{"formula": "W/o-Hf0.5Zr0.5O2/W stack in short circuit ((001)-oriented Pca2_1 film, (110)-oriented metal)", "case": "8 cation planes thick, ordered alloy, bcc W strained to fit the film, abrupt single-domain model, polarization counted from cubic fluorite, with 1 O removed for each outermost cation at its top interface, polarized away from the top interface, at the interface that the polarization points toward", "xc": "r2SCAN+rVV10", "remark": "not checked against measurements", "areal density of contacts from the film's O to the electrode's W [per nm²]": 8.8, "shortest length of contacts from the film's O to the electrode's W [Å]": 2.03, "mean length of contacts from the film's O to the electrode's W [Å]": 2.10, "areal density of contacts from the film's Zr to the electrode's W [per nm²]": 15.1, "shortest length of contacts from the film's Zr to the electrode's W [Å]": 2.81, "mean length of contacts from the film's Zr to the electrode's W [Å]": 3.25}
{"formula": "monoclinic HfO2(010) sandwiched between TiN(001) electrodes with an excess of 3.7 O atoms/nm²", "case": "O atom (bonded to 4 Hf at 2.12 to 2.33 Å; 2.5 Å from the defect's centre; 4.3 Å into the monoclinic HfO2(010) from the electrode's outer plane) at an O vacancy (2.0 Å into the monoclinic HfO2(010) from the electrode's outer plane) in a stack", "xc": "LAK ΔSCF on r2SCAN geometries", "remark": "atoms' shifts narrowly missed their lab check; one small model of the interface; a lower structure may be missing; the oxide's binding energies are probably too high", "core-level O 1s binding energy (from the Fermi level, calibrated to one measured line) [eV]": 531.01}
{"formula": "CO + S⁻ channel of DEA to gaseous COS", "xc": "B2GP-PLYP-D3(BJ)//ωB97X-D3(BJ)", "remark": "not checked against measurements", "thermochemical threshold energy at 0 K [eV]": 1.21}
{"formula": "clean tungsten (110) surface", "case": "MoOCl4 adsorbed on a full inhibitor layer of butanethiol (bound by BuSH → C4H9* + S* + ½ H2; 2.7 per nm²), less one molecule per cell,, A = 1.48 nm² per cell", "xc": "transition-state theory on optB88-vdW//r2SCAN+rVV10", "remark": "not checked against measurements; with estimated vibrations", "Arrhenius activation energy of molecular desorption (400 °C) [eV]": 4.56, "log10 of the rate constant of molecular desorption in s⁻¹ (250 °C)": -26.1, "log10 of the rate constant of molecular desorption in s⁻¹ (400 °C)": -16.2, "log10 of the rate constant of molecular desorption in s⁻¹ (550 °C)": -10.0}